Calculated properties

Q: What does r2SCAN + one-dimensional multiphonon theory with HSE06 coupling give for Cd on Ga's site next to Zn on Ga's site in wurtzite GaN (P63mc) (net spin 2 μB at charge 0 and 1 μB at charge -1) (remark: depends on the cell's size; from an extrapolated curve; near or past the s-wave limit, so it only shows fast capture; such values missed their lab check badly, and real capture can be far faster)?
A: The hole trapping cross-section at 300 K, direct multiphonon mechanism, trap charge -1 before capture is 3.1e-14 cm².

Q: What does HSE06 + one-dimensional multiphonon theory give for silicon-site arsenic adjacent to oxygen-site carbon (AsSi–CO) in alpha-quartz silica (total magnetic moment 1 μB for q = +2 and 0 μB for q = +1) (remark: it has rearranged away from the named sites; the same atoms are lower as another defect; the repulsion is overstated; such values missed their lab check badly, and real capture can be far faster)?
A: The hole trapping cross-section at 300 K, direct multiphonon mechanism, trap charge +1 before capture is 4e-24 cm², the hole trapping cross-section at 450 K, direct multiphonon mechanism, trap charge +1 before capture is 7.4e-23 cm², the hole capture coefficient Cp at 300 K by direct multiphonon capture, initial charge state +1 is 2.3e-17 cm³/s and the Ea of the hole-capture cross-section σp(T) around 300 K (initial charge state q = +1) is 0.20 eV.

Task: estimate the DD-r2SCAN + one-dimensional multiphonon theory with HSE06 coupling result for substitutional gold adjacent to substitutional gallium (AuSi–GaSi) in diamond cubic silicon (total magnetic moment 1 μB for q = -1 and 0 μB for q = -2) (remark: such values missed their lab check badly, and real capture can be far faster).
Answer: electron trapping cross-section at 300 K, direct multiphonon mechanism, trap charge -1 before capture 1e-17 cm²

Task: estimate the r2SCAN + one-dimensional multiphonon theory with HSE06 coupling result for nitrogen-site carbon adjacent to an aluminum monovacancy (CN–VAl) in wurtzite aluminum nitride (P6_3mc) (total magnetic moment 1 μB for q = -1 and 0 μB for q = -2) (remark: one charge is never the lowest (negative U); from an extrapolated curve; other routes probably dominate; such values missed their lab check badly, and real capture can be far faster).
Answer: hole trapping cross-section at 300 K, direct multiphonon mechanism, trap charge -2 before capture 1.9e-20 cm²